With HSE06 on r²SCAN geometries, we obtain for a Zn atom (bonded to 4 O; 2.40 Å from the defect) at an O vacancy holding two H (charge +2; as one H on metal and a hydroxyl; the missing O was bonded to 3 Ga; nearest metals Ga at 1.6 Å, Ga at 2.1 Å, Ga at 2.7 Å, Ga at 2.9 Å and In at 3.4 Å) in melt-quenched amorphous InGaZnO₄ (quench rate 3 K/ps) (remark: such values missed their lab check; a learned potential made the glass; includes a lasting rearrangement of the glass; the sign means little, as η is near 1) a C_Q(⁶⁷Zn) of -23.5 MHz.